Calculated properties

* BeHgS$_{2}$ (Pmc2$_{1}$): DFT (PBEsol) volume 18.9 Å³ per atom
* Mn$_{5}$FeAl$_{3}$ (Fmm2): HSE06 hybrid DFT (remark: doubtful: a missing or small moment may come from starting with too little spin, or none) volume 11.1 Å³ per atom